First-principles data

Si<sub>2</sub>CN<sub>4</sub> (No. 41), Pd on the C site
functional: r2SCAN meta-GGA
remark: this charge state isn't settled
distance from the Pd atom to its nearest neighbour, N (charge +2): 1.79 Å
displacement of the Pd atom from the lattice site (charge +2): 1.26 Å
distance from the Pd atom to its nearest neighbour, N (charge +1): 1.84 Å
displacement of the Pd atom from the lattice site (charge +1): 1.27 Å
distance from the Pd atom to its nearest neighbour, N (charge 0): 1.81 Å
displacement of the Pd atom from the lattice site (charge 0): 1.11 Å